Simulation summary

revPBE gives BaTiO3 (space group Amm2) (under biaxial strain of +2.4% in the (100) plane) a strain-induced change in total energy of 3.953 meV atom⁻¹ and a mean in-plane stress (negative in compression) of 1.720 GPa.

PET-OMat-S (machine-learned potential) gives Pb4SnSe5 (space group I4/mmm) (under biaxial strain of +3% in the (001) plane) a strain-induced change in total energy of 17.57 meV atom⁻¹ and a mean in-plane stress (negative in compression) of 2.987 GPa.

r2SCAN+D4 predicts that beta-Li3AsO4 ((001)-plane biaxial strain: +1.5%, cell clamped out of plane) has an electron effective mass of 0.60 m_e.

HSE06@PBE gives matlockite-type PbFI a calculated smallest valence-to-conduction band gap at the same k-point of 2.665 eV.